DFT results

crystal; space group; case; method; remark; result
Ti3WC4; R-3m, No. 166; -; PBE; -; DOS near EF (about ±0.4 eV) 0.282 states/eV per atom
K2GeAs2; Ibam; neutral As vacancy, 30-atom cell, from the pure elements; r²SCAN+D3(BJ); doubtful: it includes the strain energy of another functional's geometry; formation energy 1.81 eV
Ge3SSeTe; P3m1, No. 156; (11-20) facet, film thickness 9.9 Å; PBE; -; IP 4.68 eV
B27 TiSi; -; (001) facet, film thickness 12.3 Å; LDA; -; "mean NN distance 2.431 Å; distance between the top and bottom atomic planes of the slab 11.49 Å; shortest interatomic contact 2.352 Å"
TiGeO4; Pmn21, No. 31; (100) facet, film thickness 7.3 Å; LDA+U; -; calculated minimum direct band gap 1.786 eV
L10 CuNi; P4/mmm, No. 123; (110) facet, film thickness 10.5 Å; PBE; doubtful; DOS near EF (about ±0.2 eV) 1.436 states/eV per atom
In3P2Sb; P3m1, No. 156; substitutional Ge impurity at the Sb site (Ge_Sb), +2% equibiaxial strain in (0001) ∥ cubic {111}, replacing 1 in every 4; LDA; doubtful: the moment doesn't fit the electron count, so bands are partly filled on this k-mesh; "M_tot per cell 0.622 μB; largest on-site spin moment 0.151 μB"
3R-MoSe2; -; nanosheet, 5 ML; WC; doubtful; EA 4.01 eV